AlAs0.625P0.375/Al0.8125Ga0.1875As on GaAs(001)
functional: HSE06+SOC
electron barrier from the first layer into the second: 0.269 eV
hole barrier from the first layer into the second: -0.237 eV
calculated first layer's gap: 1.935 eV
calculated second layer's gap: 1.967 eV

Al0.3125Ga0.6875As0.4375Sb0.5625/In0.4375Al0.5625As on InP(001)
functional: HSE06+SOC
electron barrier from the first layer into the second: -0.232 eV
hole barrier from the first layer into the second: 0.633 eV
calculated first layer's gap: 1.127 eV
calculated second layer's gap: 1.528 eV

AlGaAs (Al fraction 0.75)/GaAsSb (Sb fraction 0.0625) heterojunction, (001) orientation, at the in-plane lattice constant of GaAs
functional: HSE06+SOC
electron barrier from the first layer into the second: -0.277 eV
hole barrier from the first layer into the second: -0.550 eV
calculated first layer's gap: 1.961 eV
calculated second layer's gap: 1.133 eV

Ba0.5Pb0.5SnO3/PbZrO3 on PbZrO3(001)
functional: a dielectric-dependent hybrid+SOC
remark: this method failed a lab check: barrier for electrons
electron barrier from the first layer into the second: 1.461 eV

In$_{0.8125}$Al$_{0.1875}$As$_{0.375}$P$_{0.625}$/In$_{0.4375}$Al$_{0.5}$Ga$_{0.0625}$As heterojunction, (110) orientation, at the in-plane lattice constant of InP
functional: HSE06+SOC
electron barrier from the first layer into the second: 0.122 eV
hole barrier from the first layer into the second: -0.104 eV
calculated first layer's gap: 1.355 eV
calculated second layer's gap: 1.372 eV

GaSb/In$_{0.0625}$Al$_{0.0625}$Ga$_{0.875}$Sb heterojunction, (110) orientation, at the in-plane lattice constant of InAs
functional: HSE06+SOC
electron barrier from the first layer into the second: -0.002 eV
hole barrier from the first layer into the second: -0.006 eV
calculated first layer's gap: 0.619 eV
calculated second layer's gap: 0.611 eV

In$_{0.0625}$Ga$_{0.9375}$As$_{0.1875}$P$_{0.8125}$/GaP heterojunction, (001) orientation, at the in-plane lattice constant of GaP
functional: HSE06+SOC
electron barrier from the first layer into the second: 0.034 eV
hole barrier from the first layer into the second: 0.208 eV
calculated first layer's gap: 1.976 eV
calculated second layer's gap: 2.218 eV

PbHf$_{0.25}$Ti$_{0.75}$O$_{3}$/KTaO$_{3}$ heterojunction, (001) orientation, at the in-plane lattice constant of PbHf$_{0.25}$Ti$_{0.75}$O$_{3}$
functional: a dielectric-dependent hybrid+SOC
remark: this method failed a lab check: barrier for electrons
electron barrier from the first layer into the second: 0.215 eV

Al0.8125Ga0.1875P/Al0.6875Ga0.3125P on GaP(001)
functional: HSE06+SOC
electron barrier from the first layer into the second: 0.073 eV
hole barrier from the first layer into the second: -0.079 eV
calculated first layer's gap: 2.208 eV
calculated second layer's gap: 2.203 eV

SiGe (Ge fraction 0.25)/SiGe (Ge fraction 0.375) heterojunction, (001) orientation, at the in-plane lattice constant of Si$_{0.125}$Ge$_{0.875}$
functional: HSE06+SOC
electron barrier from the first layer into the second: 0.114 eV
hole barrier from the first layer into the second: -0.053 eV
calculated first layer's gap: 0.624 eV
calculated second layer's gap: 0.685 eV

InAlP (In fraction 0.25)/InAlP (In fraction 0.375) heterojunction, (001) orientation, at the in-plane lattice constant of GaP$_{0.75}$Sb$_{0.25}$
functional: HSE06+SOC
electron barrier from the first layer into the second: 0.106 eV
hole barrier from the first layer into the second: -0.049 eV
calculated first layer's gap: 2.137 eV
calculated second layer's gap: 2.194 eV

In$_{0.0625}$Al$_{0.9375}$As$_{0.9375}$Sb$_{0.0625}$/GaAs heterojunction, (001) orientation, at the in-plane lattice constant of GaAs
functional: HSE06+SOC
electron barrier from the first layer into the second: -0.083 eV
hole barrier from the first layer into the second: -0.376 eV
calculated first layer's gap: 1.764 eV
calculated second layer's gap: 1.304 eV

AlGaSb (Al fraction 0.875)/InAs heterojunction, (001) orientation, at the in-plane lattice constant of Al$_{0.875}$Ga$_{0.125}$Sb
functional: HSE06+SOC
electron barrier from the first layer into the second: -1.440 eV
hole barrier from the first layer into the second: 0.158 eV
calculated first layer's gap: 1.470 eV
calculated second layer's gap: 0.187 eV

Al$_{0.875}$Ga$_{0.125}$P$_{0.9375}$Sb$_{0.0625}$/AlGaAs (Al fraction 0.5) heterojunction, (001) orientation, at the in-plane lattice constant of GaAs
functional: HSE06+SOC
electron barrier from the first layer into the second: 0.613 eV
hole barrier from the first layer into the second: -0.324 eV
calculated first layer's gap: 1.668 eV
calculated second layer's gap: 1.956 eV

Si0.71875Ge0.28125/Si0.875Sn0.125 on Si0.75Ge0.25(001)
functional: HSE06+SOC
electron barrier from the first layer into the second: -0.107 eV
hole barrier from the first layer into the second: -0.189 eV
calculated first layer's gap: 1.016 eV
calculated second layer's gap: 0.721 eV

MgSeTe (Te fraction 0.0625)/Hg$_{0.375}$Mg$_{0.625}$S$_{0.9375}$Se$_{0.0625}$ heterojunction, (001) orientation, at the in-plane lattice constant of InP
functional: HSE06+SOC
electron barrier from the first layer into the second: -1.063 eV
hole barrier from the first layer into the second: 0.114 eV
calculated first layer's gap: 3.183 eV
calculated second layer's gap: 2.234 eV